First-principles data

- the reaction Ru(chd)(CO)2* → Ru(chd)(CO)* + CO* on Ru(0001), chd: 1,3-cyclohexadiene: harmonic transition-state theory on RPBE//rev-vdW-DF2 log10 k$_{fwd}$ (s⁻¹) at 200 °C 10.6, log10 k$_{fwd}$ (s⁻¹) at 300 °C 11.1, log10 k$_{fwd}$ (s⁻¹) at 400 °C 11.4, log10 of the reverse rate coefficient in s⁻¹ per surface site at 300 °C, for unit coverages of the reacting species 12.2
- the reaction SiH2* → SiH* + H* on Ir(211): optB88-vdW//rev-vdW-DF2 (remark: the same calculation in rev-vdW-DF2 missed its lab check; the saddle is mainly another motion than the bond's breaking) E$_{a}$ from the adsorbed reactant 0.11 eV
- α-cristobalite SiO2(101) with 4.9 single silanols per nm², F atom (bonded to W; accepting an H bond from O; one of 4 alike) of intact adsorbed WOF4, coverage 0.61 per nm²: r²SCAN ΔSCF on r²SCAN+rVV10 geometries (remark: its lab check passed, but had no case like this) F 1s BE (vs. E$_{vac}$ of the adsorbate-free surface, one-point calibration to experiment) 691.93 eV
- stepped silicon (001)-(2×1) surface, nonrebonded SB edge structure, all other surface sites capped by H, reaction SnH4(g) → SnH3* + H* (dissociative adsorption) at two neighbouring atoms of a step's edge (bare Si and bare Si), in-plane supercell area 4.73 nm²: transition-state theory on r²SCAN+rVV10 (remark: this method missed its lab check on barriers; a barrierless path may exist; a spin crossing wasn't calculated; its electronic state is in doubt) log₁₀ of the rate of crossing the barrier from the gas, per free site, in s⁻¹, at p = 1 Torr and T = 400 °C 4.5, log₁₀ of the rate of crossing the barrier from the gas, per free site, in s⁻¹, at p = 1 Torr and T = 600 °C 4.2, log₁₀ of the rate of crossing the barrier from the gas, per free site, in s⁻¹, at p = 1 Torr and T = 800 °C 4.2, log₁₀ of the rate of crossing the barrier from the gas, per free site, in s⁻¹, at p = 1 Torr and T = 1000 °C 4.1
- loss of one H atom from adsorbed AlHCl to the Cu(111) surface, leaving AlCl* and H*: rev-vdW-DF2 (remark: this method missed its lab check) E$_{a}$ from the adsorbed reactant 0.05 eV
- otherwise H-covered Si(110), reaction SiH2CH3* → SiH* + CH4(g) (elimination from an adsorbed fragment; the group's CH3 leaves with one of its own H atoms) at two bonded surface atoms (Ge-SiH2CH3 and Ge-H), 1.25 nm² cell: transition-state theory on r²SCAN+rVV10 (remark: not checked against measurements) log10 of the rate constant in s⁻¹ from the start of the path at 400 °C -6.9, log10 of the rate constant in s⁻¹ from the start of the path at 600 °C -2.2, log10 of the rate constant in s⁻¹ from the start of the path at 800 °C 0.8, log10 of the rate constant in s⁻¹ from the start of the path at 1000 °C 2.8
- gaseous FeF2(CO)4, name: tetracarbonyldifluoroiron: ωB97M-V without VV10//ωB97X-D3(BJ) (remark: not checked against measurements; a ground state's spin is unsure) mean static electronic polarizability ⟨α⟩ 12.3 Å³
- gas-phase ion-pair formation e⁻ + B(allyl)Me2 → B(allyl)Me⁺ + CH3⁻ + e⁻: r²SCAN-D4//ωB97X-D3(BJ) (remark: not checked against measurements) thermodynamic threshold energy at 0 K 10.15 eV
- amorphous HfO$_{2}$ with 6.7×10¹⁴ OH/cm², reaction C2H5O* + H2O → EtOH + OH* at a full inhibitor layer of ethanol (bound by EtOH + OH* → C2H5O* + H2O; 5.9 per nm²), 1.19 nm² supercell, gas pressure 10 Pa: transition-state theory on r²SCAN+rVV10 (remark: this method missed its lab check on layers' densities and losses; one patch of a glass that a learned potential made; the reference surface relaxed to a lower form) activation energy of the reaction from the adsorbed state, from the local Arrhenius slope at 250 °C 0.64 eV, log10 A (s⁻¹), reaction from the adsorbed state, 250 °C 13.0, log10 of the rate constant from the adsorbed state in s⁻¹ at 250 °C 6.8, log10 of the backward rate constant (s⁻¹) at 250 °C 12.1, E$_{A}$ (Arrhenius) for volatile product desorption at 250 °C 0.57 eV, log10 of the pre-exponential factor for product desorption in s⁻¹ at 250 °C 17.5
- isolated neutral Y–Mo diatomic system, most stable electronic state found, E = 0 for the dissociated atoms: scalar-relativistic LDA (remark: not checked against measurements) interatomic potential at 1.3 Å 42.99 eV, interatomic potential at 1.4 Å 24.88 eV, interatomic potential at 1.5 Å 13.37 eV, interatomic potential at 1.6 Å 6.193 eV, interatomic potential at 1.8 Å -0.615 eV, interatomic potential at 2 Å -2.952 eV
- fluorinated α-Al2O3(0001), with 15.3 F per nm², reaction AlH2* + F* → Al vacancy + AlH2F(g) at a top Al atom (originally bonded to 3 O and 3 F), 1.37 nm² cell: rev-vdW-DF2//r²SCAN+rVV10 (remark: not checked against measurements) desorption energy of the etching product 3.30 eV
- HfZrO$_{4}$ (HZO) (Pc), $\mathrm{V_{Zr}}$, net magnetization 0 μB (q = 0), 1 μB (q = -1): DD-r²SCAN (remark: the same atoms are lower as another defect; a lower electronic state was found; one vibration describes it poorly; the carrier changes its orbital on the way; such barriers missed their lab check, and real ones can be far lower) Marcus activation energy for electron capture by the defect in charge state 0 0.11 eV